Pt2Hf3Sc (space group Pmc2_1, No. 26) was studied in MS0 (remark: doubtful: it includes the strain energy of another functional's geometry), where its ΔEf equals -0.94 eV atom⁻¹.
Within PET-MAD-S 1.6 (machine-learned potential), ordered AgInTe0.5S1.5 (space group C2, No. 5) is found to have a ΔEf of -0.52 eV atom⁻¹.
Within SCAN+rVV10, ordered In0.75Al0.25P0.25Sb0.75 (space group R3m, No. 160) (remark: doubtful: it includes the strain energy of another functional's geometry) is found to have a ΔEf of -0.16 eV atom⁻¹.
Within PET-OMat-S+D3(BJ) (machine-learned potential), TiCs2ClBr5 (space group I4mm, No. 107) is found to have a ΔEf of -1.87 eV atom⁻¹.